ordered Ba0.5Sr0.5ZrO3 [I4mm, tetragonal]
functional: r2SCAN+rVV10
formation energy: -3.6 eV/atom

Ti3GeO8 [C222, orthorhombic]
functional: DFT-r2SCAN
formation energy: -2.9 eV/atom

Zr3Co8Ga [R3m, rhombohedral]
functional: DFT-r2SCAN
formation energy: -0.2 eV/atom

SmFe4Al8 [I4/mmm, tetragonal]
functional: DFT-r2SCAN
formation energy: -0.4 eV/atom

SrGa12O19 [P63mc]
functional: DFT-r2SCAN
formation energy: -2.2 eV/atom

Sn4Se4I [I4/m, tetragonal]
functional: r2SCAN+rVV10
formation energy: -0.4 eV/atom

MgRuO4 [P21/c, monoclinic]
functional: DFT-r2SCAN
formation energy: -1.6 eV/atom

La2Pt2O7 [Fd-3m, cubic]
functional: DFT-r2SCAN
formation energy: -2.1 eV/atom

CaAl2S4 [R-3m, rhombohedral]
functional: r2SCAN+rVV10
formation energy: -1.5 eV/atom

CdZn2O3 [Cc, monoclinic]
functional: DFT-r2SCAN
formation energy: -1.5 eV/atom

NaPd2In3 [P6/mmm, hexagonal]
functional: r2SCAN+rVV10
formation energy: -0.3 eV/atom

Ba2TeCl2 [P-3m1, trigonal]
functional: r2SCAN+rVV10
formation energy: -2.6 eV/atom

Ag2SnTe2S [Cc, monoclinic]
functional: HSEsol
formation energy: -0.2 eV/atom

ScIrSi2 [Pnma, orthorhombic]
functional: DFT-r2SCAN
formation energy: -0.9 eV/atom

L12 Fe3Pt
functional: DFT-r2SCAN
formation energy: -0.2 eV/atom

YPt2Au3 [P-62m, hexagonal]
functional: DFT-r2SCAN
formation energy: -0.5 eV/atom